Simulation summary

AlNb (space group Cmmm) | DFT (r2SCAN) | wavenumber of the lowest-lying optical phonon at the Brillouin zone centre (negative if imaginary): 185.7 cm-1
ordered W0.5Mo0.5O3 (space group P21), +2.4% (001) biaxial strain | DFT (PBEsol) | wavenumber of the lowest-lying optical phonon at the Brillouin zone centre (negative if imaginary): 44.90 cm-1
stannous selenide, isolated sheet | rSCAN | wavenumber of the lowest-lying optical phonon at the Brillouin zone centre (negative if imaginary): 155.1 cm-1
ScAlN2 (space group R-3m), +3% uniaxial strain along [11-20] | DFT (r2SCAN) | wavenumber of the lowest-lying optical phonon at the Brillouin zone centre (negative if imaginary): 195.7 cm-1
rock-salt titanium(IV) carbide, -0.75% (001) biaxial strain | DFT (PBE) | wavenumber of the lowest-lying optical phonon at the Brillouin zone centre (negative if imaginary): 506.6 cm-1
GaTa (space group Cmmm), +1.5% uniaxial deformation along [010] | DFT (PBE) | wavenumber of the lowest-lying optical phonon at the Brillouin zone centre (negative if imaginary): 20.73 cm-1
PtCoSi2 (space group P21/m) | SevenNet-l3i5 (machine-learned potential) | wavenumber of the lowest-lying optical phonon at the Brillouin zone centre (negative if imaginary): 73.52 cm-1
AlLaSi (space group I41md), +2% (001) biaxial strain | PBE+D3 | wavenumber of the lowest-lying optical phonon at the Brillouin zone centre (negative if imaginary): 108.0 cm-1
rhombohedral dibismuth triselenide (space group R-3m) | PBE+D3(BJ) | wavenumber of the lowest-lying optical phonon at the Brillouin zone centre (negative if imaginary): 43.20 cm-1
Hg2SSe (space group P3m1), -1.2% biaxial strain in the (0001) plane | DFT (LDA) | wavenumber of the lowest-lying optical phonon at the Brillouin zone centre (negative if imaginary): 10.47 cm-1
C3Cr2SiZr2 (space group P3m1) | SevenNet-0 (machine-learned potential) | wavenumber of the lowest-lying optical phonon at the Brillouin zone centre (negative if imaginary): 60.64 cm-1
Al2InO6Sc (space group Cm) | MACE-MPA-0+D3(BJ) (machine-learned potential) | wavenumber of the lowest-lying optical phonon at the Brillouin zone centre (negative if imaginary): 90.85 cm-1